Calculations on the second intermediate in the aqueous cleavage of the Si-O bond of Si(OH)2F-OSiH3 (a cluster model of SiO2) by acid hydrolysis with H3O⁺ (3 further explicit waters, etchant at 1 mol/L, associative path; at this point: adduct) with ωB97M-V/SMD//B3LYP-D4 yield a Wiberg index of the scissile Si–O bond to the leaving group of 0.37, an IAO charge on the central Si atom of 1.94 e and a charge of the departing O atom in the intrinsic atomic orbital basis of -0.83 e.